Formula & Theory & Remark & Bond dissociation enthalpy at 298 K [kJ/mol] & ΔS(298 K, 1 bar) for the reaction [J/(mol K)] \\
\hline
gas-phase reaction BMe2(NHEt) → BMe2 + NHEt & PBE0-D3(BJ) & not checked against measurements & 527.4 & 186 \\